Crystal; System; Method; Remark; Shortest interfacial Ru-Al bond, adsorbate Ru to substrate Al [Å]; Shortest interfacial C-Al bond, adsorbate C to substrate Al [Å]; Shortest interfacial C-Ru bond, adsorbate C to substrate Ru [Å]; Shortest interfacial O-Ru bond, adsorbate O to substrate Ru [Å]; Largest change in Ru-C bond length on adsorption [Å]; Largest change in C-O bond length on adsorption [Å]
tricarbonyl(2,3-dimethylbutadiene)ruthenium adsorbed on bare RuAl(110); coverage 1.00 per nm², intact; r2SCAN+rVV10; at best metastable, as a reacted form is lower in r2SCAN+rVV10; 2.62; 2.23; 1.97; 2.21; 0.252; 0.091